Computed values

OH-terminated α-Al2O3(0001) with 15.3 bridging OH nm⁻², band of the O-H stretch of hydrogen-bonded OH bonded to two Al (the higher in wavenumber of 2 such; one mode per cell) at the reacting site after the step O-H* + MoCl5 → O-MoCl4* + HCl, A_cell = 1.4 nm² by rev-vdW-DF2 (remark: not checked against measurements; the product may have lower forms) → absolute IR intensity A per cell (E-field perpendicular to the surface) 11 km/mol
a-InGaZnO (In:Ga:Zn = 1:1:4), Zn atom (bonded to 5 O; 2.48 Å from the defect) at interstitial H (charge +1; as a hydroxyl; nearest metals Zn at 2.5 Å, Zn at 2.5 Å, In at 2.6 Å, Zn at 2.7 Å and In at 2.7 Å) by LAK on r2SCAN geometries (remark: such values missed their lab check; a learned potential made the glass; includes a lasting rearrangement of the glass) → nuclear quadrupole coupling constant C_Q of ⁶⁷Zn -7.0 MHz
near-interface Si dangling bond with one Si–Si and two Si–O back bonds in a stack of SiO2 on Si0.75Ge0.25(110) coherently strained to Si, 1.4 Å into the amorphous SiO2 from interface 1, total charge 0, reaction: Si-H + HF → Si-F + H2 by HISS (remark: one path at one site in one model; the products have a lower arrangement; not checked against measurements) → reverse activation energy 2.25 eV, reaction energy (negative = exothermic) -0.60 eV
antimony-doped P6₃mc ZnO with 2.08% substitution on the zinc sublattice (8.8×10²⁰ dopant atoms/cm³), periodic impurity array (q = 0), undoped r2SCAN latt. params., site sym. 3m, w/o SOC by LAK on r2SCAN geometries (remark: not checked against measurements; another form is close in energy, and other methods may prefer it) → change in energy on doping of the lowest level arising from the conduction band edge splitting -1.245 eV, spectral weight of the lowest level of the split conduction band edge 21 %, ΔE of the second-lowest split CBM level (doped minus undoped) 0.314 eV, spectral weight of the second-lowest level formed by splitting of the conduction band edge Ec 75 %
abstraction reaction TaI5 + SiH3 → TaI4 + SiH3I in the gas phase by ωB97X-D3(BJ) → entropy change of the reaction at 298 K and 1 bar 21.2 J/(mol K), ΔZPVE from reactants to products 9.0 kJ mol⁻¹
amorphous InGaZnO4 quenched at 270 K/ps, O atom (of a hydroxyl; neighbours Zn at 2.15 Å (which has 3 O), In at 2.18 Å (6 O), In at 2.37 Å (5 O); H at 0.977 Å; 0.98 Å from the defect) at interstitial H (charge -1; as a hydroxyl; nearest metals Ga at 2.4 Å, In at 2.5 Å, Zn at 2.5 Å, In at 2.8 Å and In at 2.8 Å) by HSE06 ΔSCF on r2SCAN geometries (remark: a learned potential made the glass; metals trap two of the electrons, and in HSE06 such forms are almost never as stable as charge +1; includes a lasting rearrangement of the glass; without the cell's charged background, about 0.2 eV higher per unit of positive charge) → ΔEB(O 1s) with respect to the pristine-film O average 0.98 eV
bare silicon (001) wafer surface, 2×1 reconstructed, reaction SiH3Cl(g) → SiH3* + Cl* (dissociative adsorption; the two halves go to facing atoms of two dimer rows) at whichever two nearby dimer atoms give the lowest path (bare Si and bare Si), lateral cell area of 2.36 nm² by HSE06-D3(BJ)//r2SCAN+rVV10 (remark: not checked against measurements) → ΔE_ads before reaction (negative if bound) -0.62 eV, reaction energy for the lowest-energy site found, from separated reactants to product -2.43 eV
gallium phosphide in F-43m, coherent (111) twin boundary, rotation twin, with 10×10²⁰ conduction electrons per cubic centimetre by LDA on r2SCAN geometries (remark: not checked against measurements) → fault energy per unit area 12.1 mJ/m²
process BHCl(g) + e⁻ → BH(g) + Cl⁺(g) + 2e⁻ by PBE0-D3(BJ)//ωB97X-D3(BJ) (remark: not checked against measurements) → thermodynamic threshold (T = 0 K) 17.75 eV
OH-terminated amorphous TiO2 (4.1 OH nm⁻²), reaction O-H* + Ru(EtCp)2 → O-Ru(EtCp)* + EtCpH (Ru(EtCp)2 = bis(ethylcyclopentadienyl)ruthenium) at a full inhibitor layer of bis(dimethylamino)dimethylsilane (bound by SiMe2(NMe2)2 + H* → SiC4H12N* + C2H7N; 2.0 per nm²), less one molecule per cell,, A = 1.46 nm², P = 10 Pa by transition-state theory on r2SCAN+rVV10 (remark: not checked against measurements; from a constrained structure, not a true saddle; one patch of a glass that a learned potential made; with estimated vibrations) → Arrhenius activation energy of the reaction from the adsorbed state at 250 °C 1.23 eV, log10 of the prefactor of the reaction from the adsorbed state in s⁻¹ at 250 °C 12.7, log10 of the first-order rate constant for reaction of the adsorbed species, in s⁻¹, at 250 °C 0.9, base-10 logarithm of the reverse rate coefficient in s⁻¹ at 250 °C 11.7, decadic logarithm of the reaction probability per incident molecule at 250 °C -14.7
W(110) with adsorbed Si(CH3)3(N(CH3)2) by RPBE//rev-vdW-DF2 (remark: the same calculation in rev-vdW-DF2 missed its lab check) → adsorption energy E_ads (negative = bound) 0.46 eV, formation energy relative to CH4(g), NH3(g), SiH4(g) and H2(g) 3.59 eV
gaseous GaMe2(OPh)⁺, doublet, cation of: dimethyl(phenoxo)gallium by ωB97X-D3(BJ) → Ga partial atomic charge (Hirshfeld) 0.66 e, charge per CH3 ligand (Hirshfeld) -0.04 e, Hirshfeld charge on the phenoxo ligand 0.44 e, Hirshfeld spin density on Ga 0.01, Hirshfeld spin density on each methyl ligand 0, Hirshfeld spin population on the phenoxo ligand 0.98